Relaxed structures from a DFT study of atomic I adsorbed on Rh(111) precovered with 1.9 (EtCp) per nm²

They can include metastable forms and reference structures, such as a clean host or a free molecule. Learned potentials proposed many of the starting structures, and made any amorphous part.

A slab (C21H27IRh100), relaxed in rev-vdW-DF2 with the first 50 atoms held:
149
Lattice="13.4753 0 0 -6.7377 11.67 0 0 0 25" pbc="T T F"
Rh 0 1.556 6
Rh 2.695 1.556 6
Rh 5.39 1.556 6
Rh 8.085 1.556 6
Rh 10.78 1.556 6
Rh -1.347 3.89 6
Rh 1.348 3.89 6
Rh 4.043 3.89 6
Rh 6.738 3.89 6
Rh 9.433 3.89 6
Rh -2.695 6.224 6
Rh 0 6.224 6
Rh 2.695 6.224 6
Rh 5.39 6.224 6
Rh 8.085 6.224 6
Rh -4.043 8.558 6
Rh -1.347 8.558 6
Rh 1.348 8.558 6
Rh 4.043 8.558 6
Rh 6.738 8.558 6
Rh -5.39 10.892 6
Rh -2.695 10.892 6
Rh 0 10.892 6
Rh 2.695 10.892 6
Rh 5.39 10.892 6
Rh 1.348 0.778 8.2
Rh 4.043 0.778 8.2
Rh 6.738 0.778 8.2
Rh 9.433 0.778 8.2
Rh 12.128 0.778 8.2
Rh 0 3.112 8.2
Rh 2.695 3.112 8.2
Rh 5.39 3.112 8.2
Rh 8.085 3.112 8.2
Rh 10.78 3.112 8.2
Rh -1.347 5.446 8.2
Rh 1.348 5.446 8.2
Rh 4.043 5.446 8.2
Rh 6.738 5.446 8.2
Rh 9.433 5.446 8.2
Rh -2.695 7.78 8.2
Rh 0 7.78 8.2
Rh 2.695 7.78 8.2
Rh 5.39 7.78 8.2
Rh 8.085 7.78 8.2
Rh -4.043 10.114 8.2
Rh -1.347 10.114 8.2
Rh 1.348 10.114 8.2
Rh 4.043 10.114 8.2
Rh 6.738 10.114 8.2
Rh 0 0.004 10.343
Rh -4.039 6.998 10.34
Rh 2.703 0.019 10.387
Rh 8.078 0.005 10.394
Rh 10.767 0.005 10.364
Rh 1.361 2.334 10.376
Rh 4.041 2.336 10.386
Rh 6.748 2.32 10.374
Rh 9.428 2.332 10.373
Rh 12.122 2.333 10.361
Rh -0.002 4.67 10.368
Rh 2.698 4.661 10.366
Rh 5.383 4.666 10.403
Rh 8.098 4.652 10.37
Rh 10.772 4.662 10.376
Rh -1.345 7.01 10.369
Rh 1.35 7.013 10.369
Rh 4.041 7 10.352
Rh 6.735 6.994 10.36
Rh -2.673 9.33 10.376
Rh 0.003 9.336 10.378
Rh 2.693 9.335 10.393
Rh 5.389 9.334 10.358
Rh 8.084 9.334 10.372
Rh -1.336 11.667 10.364
Rh -0.019 1.541 12.509
Rh 5.399 1.529 12.515
Rh -1.329 3.908 12.504
Rh 6.734 3.896 12.496
Rh -2.711 6.231 12.515
Rh -0.007 6.199 12.502
Rh 2.691 6.231 12.5
Rh 8.114 6.23 12.504
Rh -4.045 8.546 12.511
Rh 4.027 8.579 12.548
Rh -5.392 10.89 12.515
Rh -2.715 10.893 12.505
Rh 2.715 10.887 12.499
Rh 5.401 10.914 12.514
Rh 10.798 1.555 12.59
Rh 1.332 3.893 12.586
Rh 5.41 6.195 12.552
Rh 6.787 8.587 12.56
Rh -0.032 10.882 12.627
Rh 8.082 1.558 12.713
Rh 4.058 3.894 12.692
Rh 9.446 3.911 12.725
Rh -1.374 8.541 12.746
Rh 1.355 8.549 12.676
Rh 2.68 1.541 12.766
C 10.358 1.84 14.631
C 1.832 3.673 14.622
C 8.996 1.269 14.691
C 8.04 2.341 14.744
C 4.15 3.191 14.731
C 10.182 3.306 14.705
C 3.188 4.256 14.666
C -0.658 7.952 14.739
C 0.815 8.01 14.7
C 1.198 9.395 14.677
C -0.022 10.235 14.652
H -0.015 1.454 14.842
C 3.408 1.913 14.784
C 1.997 2.203 14.778
C 8.779 3.63 14.783
I 5.408 7.833 14.751
C -1.174 9.296 14.784
H -3.819 8.187 14.895
H -5.272 11.055 14.927
H 3.383 5.271 15.018
H 2.165 9.754 15.038
H -2.907 10.544 14.971
H 8.812 0.269 15.078
H 5.152 3.302 15.148
H 10.971 3.968 15.073
H -1.191 7.081 15.126
H 1.441 7.203 15.088
H 3.846 1.016 15.225
H 11.17 1.356 15.185
H 7.042 2.242 15.177
H 1.016 4.167 15.167
H 7.2 5.039 15.155
H -0.05 11.162 15.243
H 8.825 5.719 15.264
C 0.907 1.421 15.47
C 8.224 4.828 15.512
C -2.411 9.726 15.534
C -3.429 8.633 15.833
C -5.517 11.648 15.832
H -6.384 11.168 16.308
H 0.644 1.984 16.388
H -2.99 7.82 16.432
H -4.289 9.039 16.386
H -2.068 10.18 16.487
H -4.662 11.582 16.523
C 8.21 4.613 17.034
H 7.595 3.743 17.309
H 9.228 4.44 17.417
H 7.797 5.496 17.544

A slab (C21H27IRh100), relaxed in rev-vdW-DF2 with the first 50 atoms held:
149
Lattice="13.4753 0 0 -6.7377 11.67 0 0 0 25" pbc="T T F"
Rh 0 1.556 6
Rh 2.695 1.556 6
Rh 5.39 1.556 6
Rh 8.085 1.556 6
Rh 10.78 1.556 6
Rh -1.347 3.89 6
Rh 1.348 3.89 6
Rh 4.043 3.89 6
Rh 6.738 3.89 6
Rh 9.433 3.89 6
Rh -2.695 6.224 6
Rh 0 6.224 6
Rh 2.695 6.224 6
Rh 5.39 6.224 6
Rh 8.085 6.224 6
Rh -4.043 8.558 6
Rh -1.347 8.558 6
Rh 1.348 8.558 6
Rh 4.043 8.558 6
Rh 6.738 8.558 6
Rh -5.39 10.892 6
Rh -2.695 10.892 6
Rh 0 10.892 6
Rh 2.695 10.892 6
Rh 5.39 10.892 6
Rh 1.348 0.778 8.2
Rh 4.043 0.778 8.2
Rh 6.738 0.778 8.2
Rh 9.433 0.778 8.2
Rh 12.128 0.778 8.2
Rh 0 3.112 8.2
Rh 2.695 3.112 8.2
Rh 5.39 3.112 8.2
Rh 8.085 3.112 8.2
Rh 10.78 3.112 8.2
Rh -1.347 5.446 8.2
Rh 1.348 5.446 8.2
Rh 4.043 5.446 8.2
Rh 6.738 5.446 8.2
Rh 9.433 5.446 8.2
Rh -2.695 7.78 8.2
Rh 0 7.78 8.2
Rh 2.695 7.78 8.2
Rh 5.39 7.78 8.2
Rh 8.085 7.78 8.2
Rh -4.043 10.114 8.2
Rh -1.347 10.114 8.2
Rh 1.348 10.114 8.2
Rh 4.043 10.114 8.2
Rh 6.738 10.114 8.2
Rh 2.7 9.331 10.341
Rh 0.004 0 10.377
Rh 5.39 0.003 10.36
Rh 8.079 0.003 10.375
Rh -1.336 2.33 10.36
Rh 1.34 2.343 10.394
Rh 4.034 2.338 10.351
Rh 9.438 2.34 10.367
Rh 6.74 2.357 10.378
Rh 0.008 4.668 10.37
Rh 2.688 4.671 10.382
Rh 5.402 4.662 10.369
Rh 8.086 4.671 10.373
Rh 10.781 4.662 10.366
Rh -1.348 7.002 10.381
Rh 1.357 6.989 10.372
Rh 4.037 6.988 10.392
Rh 6.746 7.003 10.375
Rh 9.425 7.001 10.37
Rh -5.392 9.347 10.364
Rh -2.695 9.332 10.357
Rh -0.001 9.331 10.357
Rh 5.394 9.345 10.373
Rh -4.047 11.663 10.389
Rh 4.065 11.661 10.375
Rh 8.085 1.538 12.507
Rh 2.72 1.564 12.501
Rh 5.382 1.577 12.519
Rh 10.766 1.562 12.506
Rh -1.37 3.872 12.511
Rh 4.064 3.873 12.507
Rh -2.676 6.227 12.504
Rh 5.379 6.237 12.505
Rh -1.345 8.515 12.546
Rh 6.734 8.548 12.502
Rh -4.048 8.555 12.506
Rh 1.369 8.579 12.501
Rh 4.038 8.563 12.518
Rh -2.714 10.913 12.549
Rh 2.697 10.882 12.514
Rh -0.015 1.549 12.611
Rh 9.442 3.877 12.606
Rh 0 6.226 12.58
Rh 0.04 10.915 12.561
Rh 1.344 3.875 12.691
Rh 2.713 6.239 12.737
Rh 8.098 6.242 12.682
Rh -5.383 10.882 12.676
Rh 6.743 3.881 12.759
Rh 5.366 10.889 12.758
C 0.045 0.945 14.64
C 8.967 4.204 14.637
C 0.485 5.985 14.625
C 1.232 0.062 14.672
C 1.987 4.147 14.728
C 0.599 4.516 14.674
C 2.774 5.399 14.748
C 8.832 5.678 14.667
C 7.435 6.02 14.719
C 1.867 6.517 14.746
I -1.373 10.064 14.742
C -5.943 10.364 14.713
C 12.332 0.058 14.782
C 7.59 3.653 14.782
C 6.668 4.759 14.762
C 6.055 10.363 14.761
H 10.671 1.415 14.941
H 7.787 1.51 14.936
H 2.883 10.78 14.917
H 2.208 0.399 15.031
H 5.288 1.98 15
H -0.228 3.89 15.014
H 9.637 6.33 15.014
H 1.576 8.641 14.973
H 2.37 3.214 15.147
H 7.036 6.955 15.117
H -5.343 9.535 15.095
H 0.065 1.866 15.237
H 9.781 3.736 15.207
H 5.666 4.71 15.188
H 3.772 5.452 15.186
H -0.336 6.484 15.153
H 5.494 9.52 15.17
H 3.218 8.078 15.307
C 2.154 7.819 15.445
C 11.117 0.574 15.518
C 7.37 2.357 15.524
C 3.307 11.217 15.844
C 5.927 2.055 15.903
H 9.215 0.008 16.401
H 5.857 1.099 16.441
H 7.989 2.406 16.443
H 11.487 1.03 16.459
H 5.506 2.841 16.55
H 3.71 10.392 16.451
C 1.807 7.752 16.94
H 0.737 7.544 17.089
H 2.38 6.957 17.441
H 2.036 8.707 17.434

A slab (C21H27IRh100), relaxed in rev-vdW-DF2 with the first 50 atoms held:
149
Lattice="13.4753 0 0 -6.7377 11.67 0 0 0 25" pbc="T T F"
Rh 0 1.556 6
Rh 2.695 1.556 6
Rh 5.39 1.556 6
Rh 8.085 1.556 6
Rh 10.78 1.556 6
Rh -1.347 3.89 6
Rh 1.348 3.89 6
Rh 4.043 3.89 6
Rh 6.738 3.89 6
Rh 9.433 3.89 6
Rh -2.695 6.224 6
Rh 0 6.224 6
Rh 2.695 6.224 6
Rh 5.39 6.224 6
Rh 8.085 6.224 6
Rh -4.043 8.558 6
Rh -1.347 8.558 6
Rh 1.348 8.558 6
Rh 4.043 8.558 6
Rh 6.738 8.558 6
Rh -5.39 10.892 6
Rh -2.695 10.892 6
Rh 0 10.892 6
Rh 2.695 10.892 6
Rh 5.39 10.892 6
Rh 1.348 0.778 8.2
Rh 4.043 0.778 8.2
Rh 6.738 0.778 8.2
Rh 9.433 0.778 8.2
Rh 12.128 0.778 8.2
Rh 0 3.112 8.2
Rh 2.695 3.112 8.2
Rh 5.39 3.112 8.2
Rh 8.085 3.112 8.2
Rh 10.78 3.112 8.2
Rh -1.347 5.446 8.2
Rh 1.348 5.446 8.2
Rh 4.043 5.446 8.2
Rh 6.738 5.446 8.2
Rh 9.433 5.446 8.2
Rh -2.695 7.78 8.2
Rh 0 7.78 8.2
Rh 2.695 7.78 8.2
Rh 5.39 7.78 8.2
Rh 8.085 7.78 8.2
Rh -4.043 10.114 8.2
Rh -1.347 10.114 8.2
Rh 1.348 10.114 8.2
Rh 4.043 10.114 8.2
Rh 6.738 10.114 8.2
Rh 8.083 0.002 10.347
Rh 4.032 2.335 10.348
Rh 5.383 -0.001 10.361
Rh -1.341 2.333 10.364
Rh 1.337 2.337 10.368
Rh 9.437 2.343 10.365
Rh 6.737 2.357 10.374
Rh 0.001 4.681 10.377
Rh 2.696 4.685 10.378
Rh 5.403 4.664 10.362
Rh 8.084 4.672 10.374
Rh 10.774 4.671 10.364
Rh -1.331 6.988 10.398
Rh 1.349 6.996 10.372
Rh 4.049 6.995 10.371
Rh 6.752 7.005 10.373
Rh 9.426 7.006 10.388
Rh -5.385 9.339 10.378
Rh -2.692 9.329 10.36
Rh 0.003 9.318 10.368
Rh 2.692 9.326 10.354
Rh 5.385 9.344 10.378
Rh -4.053 11.657 10.385
Rh 4.056 11.66 10.372
Rh 6.735 11.667 10.374
Rh 8.073 1.529 12.5
Rh 2.708 1.581 12.509
Rh 5.375 1.56 12.517
Rh 10.754 1.567 12.503
Rh -1.359 3.886 12.518
Rh 1.346 3.864 12.512
Rh 4.045 3.87 12.507
Rh -2.677 6.208 12.507
Rh 5.384 6.222 12.498
Rh 6.73 8.546 12.503
Rh -1.34 8.553 12.535
Rh 4.053 8.566 12.505
Rh 0.017 10.911 12.507
Rh 2.673 10.886 12.508
Rh -0.018 1.568 12.617
Rh 9.426 3.871 12.608
Rh -4.048 8.561 12.555
Rh 1.337 8.566 12.585
Rh -2.69 10.929 12.556
Rh 6.724 3.87 12.744
Rh 2.724 6.219 12.656
Rh 8.089 6.232 12.689
Rh -5.413 10.902 12.683
Rh 5.343 10.898 12.735
Rh 0.01 6.194 12.79
C -0.062 0.955 14.642
C 8.907 4.175 14.638
C 2.617 7.297 14.636
C 1.348 8.045 14.629
C 1.126 0.075 14.685
C 8.774 5.647 14.677
C 2.335 5.888 14.717
C 7.378 5.989 14.72
C 5.951 10.375 14.749
C 7.422 10.377 14.713
C 12.224 0.067 14.767
C 7.529 3.623 14.77
H -1.579 4.155 14.814
C 6.606 4.73 14.756
C 0.868 5.719 14.839
C 0.28 7.027 14.771
I -2.559 9.441 14.789
H 10.546 1.409 14.937
H 7.818 1.498 14.903
H 5.288 1.835 14.871
H 3.567 7.746 14.939
H 2.794 10.758 14.857
H 9.574 6.299 15.036
H 2.094 0.416 15.056
H 3.02 5.144 15.133
H 6.979 6.926 15.116
H -5.465 9.544 15.098
H -0.057 1.882 15.225
H 9.707 3.699 15.219
H 5.594 4.685 15.161
H -0.682 7.272 15.218
H 1.262 8.998 15.163
H 5.389 9.529 15.15
H 0.83 3.641 15.317
C 10.999 0.562 15.499
C 7.329 2.31 15.488
C 0.368 4.575 15.685
C 5.893 1.915 15.799
C -1.138 4.415 15.8
C 3.199 11.186 15.798
H -1.625 5.342 16.141
H 5.856 0.935 16.296
H 2.355 11.626 16.35
H 7.905 2.373 16.433
H 3.602 10.354 16.398
H 11.358 1.003 16.451
H 5.398 2.653 16.451
H -1.398 3.614 16.509
H 0.793 4.74 16.697

A slab (C21H27IRh100), relaxed in rev-vdW-DF2 with the first 50 atoms held:
149
Lattice="13.4753 0 0 -6.7377 11.67 0 0 0 25" pbc="T T F"
Rh 0 1.556 6
Rh 2.695 1.556 6
Rh 5.39 1.556 6
Rh 8.085 1.556 6
Rh 10.78 1.556 6
Rh -1.347 3.89 6
Rh 1.348 3.89 6
Rh 4.043 3.89 6
Rh 6.738 3.89 6
Rh 9.433 3.89 6
Rh -2.695 6.224 6
Rh 0 6.224 6
Rh 2.695 6.224 6
Rh 5.39 6.224 6
Rh 8.085 6.224 6
Rh -4.043 8.558 6
Rh -1.347 8.558 6
Rh 1.348 8.558 6
Rh 4.043 8.558 6
Rh 6.738 8.558 6
Rh -5.39 10.892 6
Rh -2.695 10.892 6
Rh 0 10.892 6
Rh 2.695 10.892 6
Rh 5.39 10.892 6
Rh 1.348 0.778 8.2
Rh 4.043 0.778 8.2
Rh 6.738 0.778 8.2
Rh 9.433 0.778 8.2
Rh 12.128 0.778 8.2
Rh 0 3.112 8.2
Rh 2.695 3.112 8.2
Rh 5.39 3.112 8.2
Rh 8.085 3.112 8.2
Rh 10.78 3.112 8.2
Rh -1.347 5.446 8.2
Rh 1.348 5.446 8.2
Rh 4.043 5.446 8.2
Rh 6.738 5.446 8.2
Rh 9.433 5.446 8.2
Rh -2.695 7.78 8.2
Rh 0 7.78 8.2
Rh 2.695 7.78 8.2
Rh 5.39 7.78 8.2
Rh 8.085 7.78 8.2
Rh -4.043 10.114 8.2
Rh -1.347 10.114 8.2
Rh 1.348 10.114 8.2
Rh 4.043 10.114 8.2
Rh 6.738 10.114 8.2
Rh -0.001 0.007 10.366
Rh 5.393 0.002 10.374
Rh 10.776 0.013 10.368
Rh -1.345 2.33 10.374
Rh 1.347 2.327 10.374
Rh 4.052 2.337 10.37
Rh 6.733 2.329 10.366
Rh 9.441 2.325 10.37
Rh -2.678 4.664 10.38
Rh -0.01 4.66 10.369
Rh 2.688 4.672 10.373
Rh 5.387 4.681 10.369
Rh 8.087 4.668 10.366
Rh -4.041 7.001 10.36
Rh -1.349 7.005 10.365
Rh 1.357 6.998 10.362
Rh 4.041 7.001 10.375
Rh 6.729 6.99 10.38
Rh 0.002 9.346 10.373
Rh 2.71 9.333 10.367
Rh 5.379 9.333 10.372
Rh 8.085 9.332 10.364
Rh -2.701 9.352 10.381
Rh -4.03 11.666 10.367
Rh 1.337 11.66 10.37
Rh 2.68 1.568 12.509
Rh 8.098 1.558 12.503
Rh 1.364 3.899 12.512
Rh 4.038 3.869 12.511
Rh 6.738 3.89 12.515
Rh 9.409 3.879 12.493
Rh 0.001 6.229 12.514
Rh -1.329 8.546 12.495
Rh 1.338 8.568 12.5
Rh 6.738 8.586 12.496
Rh -5.394 10.893 12.512
Rh 2.693 10.892 12.51
Rh 5.382 10.88 12.505
Rh 0.02 1.535 12.629
Rh 5.398 1.588 12.637
Rh -2.668 6.226 12.555
Rh 2.663 6.215 12.636
Rh 8.071 6.202 12.556
Rh -4.06 8.581 12.56
Rh 10.777 1.537 12.703
Rh -1.338 3.89 12.689
Rh 5.383 6.215 12.688
Rh 4.025 8.57 12.702
Rh -2.702 10.901 12.692
Rh 0.016 10.902 12.7
C 6.595 0.116 14.699
C 4.24 0.153 14.671
C 5.43 1.045 14.686
C 11.629 1.232 14.698
C -0.459 1.777 14.681
C 10.682 2.315 14.726
C -0.638 3.254 14.667
C -2.035 3.581 14.717
C 4.489 5.932 14.669
C 3.118 6.513 14.685
C 5.468 6.98 14.715
C 3.337 7.987 14.699
C 4.747 8.268 14.723
C -2.083 10.449 14.717
C -0.607 10.425 14.723
H 6.823 3.589 14.841
H 0.22 6.447 14.843
I -4.042 7 14.773
H -5.688 10.97 14.837
H 11.407 0.234 15.082
H 7.571 0.421 15.082
H 3.282 0.504 15.057
H 9.671 2.247 15.128
H 0.146 3.909 15.05
H -2.438 4.507 15.128
H 4.667 4.926 15.054
H 6.472 6.869 15.124
H 2.583 8.677 15.082
H 5.193 9.18 15.125
H -2.682 9.636 15.128
H -0.042 9.582 15.123
H 1.538 1.731 15.447
H 2.08 4.806 15.449
H 4.474 2.798 15.453
C 0.565 1.261 15.685
C 5.367 2.19 15.689
C 2.16 5.882 15.688
C 6.598 3.08 15.802
C 0.774 6.504 15.804
C -6.016 11.42 15.798
H 7.495 2.504 16.081
H 0.825 7.567 16.087
H 6.513 10.931 16.077
H 6.453 3.859 16.567
H 0.173 5.986 16.568
H -5.269 11.157 16.562
H 0.272 1.658 16.68
H 5.17 1.737 16.684
H 2.652 5.936 16.682
